Simulation summary

Q: What does r²SCAN+rVV10 give for a surface Ru atom (bonded to 9 Ru, and to Ta of the adsorbate; level with the adsorbate-free surface's top heavy atom) beside intact adsorbed Ta(NMe2)5 on clean Ru(0001) (adsorbed at a surface density of 0.99 × 10¹⁴ per cm²) (remark: at best metastable, as a reacted form is lower)?
A: The shortest Ru–Ru bond length is 2.58 Å, the max. Ru-Ru bond distance is 2.77 Å and the distance from surface Ru to the bonded Ta atom of the adsorbate is 2.73 Å.